{"compound": "O interstitial near the amorphous La₂O₃/amorphous SiO₂ interface", "system": "interface 1, depth 5.3 Å into a-La₂O₃, CN(La) = 3 and CN(O) = 1 for charge +2, CN(La) = 4 for charge -2", "method": "HSE06", "remark": "one site in one model; a metastable level; includes a wider rearrangement of the stack; this method missed its lab check", "ε(0/-1) − E_VBM, a-La₂O₃ [eV]": 2.13, "E_C − E_t (0/-1, a-La₂O₃) [eV]": 2.59, "ε(0/-1) − E_VBM, a-SiO₂ [eV]": 4.28, "E_C − E_t (0/-1, a-SiO₂) [eV]": 3.19}